DFT results

* Ti2CSi (P63/mmc): GGA-PBEsol volume 12.6 Å³/atom